Experiment gives Ag2ZnGeS4 (phase not stated) a formation enthalpy of -449.2 kJ/mol, or -0.582 eV/atom (298 K).
Task: estimate the PET-OMAD-S (machine-learned potential) result for orthorhombic Ag2ZnGeS4 [Pmn21].
Answer: energy of formation -0.39 eV per atom

Task: estimate the SevenNet-0 (machine-learned potential) result for monoclinic Zn3GeTe2F6 [C2].
Answer: energy of formation -1.68 eV per atom

Q: What does PET-OMat-S (machine-learned potential) give for orthorhombic intermetallic Ru3Co2RhAl6 [Cmmm]?
A: The energy of formation is -0.70 eV per atom.

Task: estimate the HSE06 hybrid DFT result for monoclinic Co2Ni2Ge3Si5 [Cm].
Answer: energy of formation -0.23 eV per atom

Q: What does r2SCAN meta-GGA give for hexagonal Ta3V3Si2Ge [P-6]?
A: The energy of formation is -0.57 eV per atom.

Q: What does r2SCAN meta-GGA give for monoclinic SnSeO5 [C2/c]?
A: The energy of formation is -1.08 eV per atom.

Q: What does r2SCAN meta-GGA give for ScGeTe [P4/nmm]?
A: The energy of formation is -0.87 eV per atom.

Q: What does r2SCAN meta-GGA give for monoclinic intermetallic Cu5CoPt2Ni6 [Cm] (remark: doubtful)?
A: The energy of formation is 0.03 eV per atom.

Q: What does TM give for tetragonal intermetallic WPtAu [P4/nmm] (remark: doubtful: it includes the strain energy of another functional's geometry)?
A: The energy of formation is -0.10 eV per atom.

Task: estimate the GGA-PBEsol result for monoclinic cobalt vanadium sulfide (CoV2S4) [C2/m].
Answer: energy of formation -0.97 eV per atom

Task: estimate the RPA@r2SCAN result for hexagonal GaB5N6 [P-62m].
Answer: energy of formation -0.96 eV per atom

Q: What does r2SCAN+rVV10 give for hexagonal tantalum iron boride (TaFeB4) [P6/mmm] (remark: doubtful: it includes the strain energy of another functional's geometry)?
A: The energy of formation is -0.35 eV per atom.